- Zr4TiGa3 (No. 25): DFT-r2SCAN Fermi-level density of states 0.82 per eV per atom
- C11H11NO3S2 (P-1): r2SCAN+rVV10 hole mass 26° off the bc-plane normal 12 m_0, hole mass 15° off [111] 31 m_0
- YSc3Cu4 (P4/mmm): DFT-r2SCAN wavelength of the reflectance dip 440 nm, reflectivity at the dip wavelength 29 %
- ZrSe (No. 62): DFT-r2SCAN colour parameter L* 72, colour parameter a* -1, b* coordinate in CIELAB colour space 4, CIELAB chroma C* 4
- Y5Cu4In (P4/mmm): DFT-r2SCAN optical reflectivity R at 450 nm 42 %, optical reflectivity R at 550 nm 42 %, optical reflectivity R at 633 nm 46 %, optical reflectivity R at 650 nm 47 %
- Y3Fe4Si4 (No. 217): DFT-r2SCAN largest spin magnetic moment in an atom-centered sphere 2.06 μ_B, energy of the most stable non-altermagnetic spin configuration with respect to the most stable altermagnetic one -13 meV per magnetic atom
- PtZn2 (No. 63): DFT-r2SCAN spectral extent of optical hyperbolicity 0.00 eV, mean ε2 over 800–2500 nm (interband only, no Drude term) 37
- Y2Pt2Al (No. 15): DFT-r2SCAN formation energy from the elements -1.23 eV/atom
- Li2Cu2TiS4 (I-42m): r2SCAN shifted to the HSE06 gap direct optical absorption onset E_onset at 1 μm⁻¹ 3.18 eV, calculated absorption onset energy minus bandgap 0.45 eV, direct optical absorption onset E_onset at 10 μm⁻¹ 3.29 eV, direct absorption coefficient at 589 nm 0.00 per μm, ideal solar cell efficiency for a 0.5 μm thick absorber with direct absorption only 2.9 %
- ScPtGa4 (No. 63): DFT-r2SCAN compression modulus 107 GPa
- Ce2CmN3 (Immm): DFT-r2SCAN net magnetic moment 0.00 μB per formula unit
- MgIrGe (No. 189): DFT-r2SCAN Im ε_inter at ħω = 3 eV 11, Im ε_inter at ħω = 5 eV 8.1
- BaAgAuSe2 (No. 67): r2SCAN+rVV10 Pugh ratio (K/G) 3.19, longitudinal acoustic velocity 3.12 km/s, shear wave velocity 1.47 km/s, average sound velocity 1.65 km/s, Debye temperature θD 168 K, minimum lattice thermal conductivity κ_min 0.39 W/mK
- Mg16Al13 (No. 8): DFT-r2SCAN average atomic basin volume of magnesium from Bader analysis 8.1 Å3, average atomic basin volume of aluminum from Bader analysis 33.6 Å3
- C14H14CdCl2N2O4 (No. 2): r2SCAN+rVV10 minimum hydrogen–oxygen bond distance d_min 1.01 Å, minimum nitrogen–hydrogen bond distance d_min 1.02 Å, minimum hydrogen–carbon bond distance d_min 1.08 Å, minimum carbon–oxygen bond distance d_min 1.24 Å, first-neighbor distance r(C–C) 1.38 Å, minimum nitrogen–cadmium bond distance d_min 2.37 Å
- YCr2MoO6 (No. 146): r2SCAN+U calculated smallest direct gap 2.74 eV
- ZrIr3 (No. 194): DFT-r2SCAN resistivity–mean free path product along the worst axis 10.4 ×10⁻¹⁶ Ω m²
- BaCa2Cu2Ge2 (No. 166): DFT-r2SCAN optical reflectivity R at 450 nm 50 %, optical reflectivity R at 550 nm 45 %, optical reflectivity R at 633 nm 46 %, optical reflectivity R at 650 nm 46 %
- PbYIO6 (No. 163): DFT-r2SCAN V/N 15.4 Å3/atom
- ordered ScIn0.8Al0.2 (No. 123): DFT-r2SCAN average atomic basin volume of scandium from Bader analysis 13.6 Å3, average atomic basin volume of indium from Bader analysis 30.2 Å3, average atomic basin volume of aluminum from Bader analysis 27.6 Å3
- CaMgSi2 (Pnma): DFT-r2SCAN C_abs/V of a small sphere in water (400–700 nm) 12 μm²/μm³, C_abs/V of a small sphere in water (700–1350 nm) 7.4 μm²/μm³
- Y4MgAg3 (No. 47): DFT-r2SCAN real permittivity ε′ at 633 nm -3.2, imaginary permittivity ε″ at 633 nm 11
- TlBaPb2Cl8 (No. 47): DFT-HSE06 calculated E_gap 0.81 eV
- C18H24CuN2O16S2 (No. 2): r2SCAN+rVV10 average QTAIM charge of N -1.42 e, average QTAIM charge of H 0.36 e, average QTAIM charge of Cu 1.29 e, average QTAIM charge of C 0.39 e, average QTAIM charge of O -1.28 e, average QTAIM charge of S 3.21 e